Computed values

Within r²SCAN with independent particles and HSE06's gap, at 589 nm, Gd2TiO5 (Pnma) is found to have a Δn at 589 nm (for hν < direct E_g) of 0.017 and a n at 589 nm (for ħω < direct E_g) of 2.05.

ordered MgTe0.75Se0.25 (P-4m2) was studied in r²SCAN with independent particles and G0W0's gap, at 589 nm, where its Δn at 589 nm (for hν < direct E_g) equals 0.011 and its n at 589 nm (for ħω < direct E_g) equals 2.20.

copper(II) orthoarsenate (Cu3(AsO4)2) (P-1) was studied in r²SCAN+U with independent particles and r²SCAN+U's gap, at 589 nm, where its Δn at 589 nm (for hν < direct E_g) equals 0.333 and its n at 589 nm (for ħω < direct E_g) equals 2.21.

Within r²SCAN with independent particles and HSE06's gap, at 589 nm, Y3GaO6 (Cmc2_1) is found to have a Δn at 589 nm (for hν < direct E_g) of 0.034 and a n at 589 nm (for ħω < direct E_g) of 1.93.

CaCuV2O7 (P2/c) was studied in r²SCAN+U with independent particles and r²SCAN+U's gap, at 589 nm, where its Δn at 589 nm (for hν < direct E_g) equals 0.341 and its n at 589 nm (for ħω < direct E_g) equals 2.29.

Within r²SCAN+rVV10 with independent particles and HSE06's gap, at 589 nm, baddeleyite-type tantalum oxide nitride is found to have a Δn at 589 nm (for hν < direct E_g) of 0.247 and a n at 589 nm (for ħω < direct E_g) of 2.81.

Within r²SCAN+U with independent particles and r²SCAN+U's gap, at 589 nm, nickel(II) stannate (NiSnO3) (R-3) is found to have a Δn at 589 nm (for hν < direct E_g) of 0.019 and a n at 589 nm (for ħω < direct E_g) of 2.17.

Ni2GeO4 (Fd-3m) was studied in r²SCAN+U with independent particles and r²SCAN+U's gap, at 589 nm, where its Δn at 589 nm (for hν < direct E_g) equals 0.009 and its n at 589 nm (for ħω < direct E_g) equals 2.14.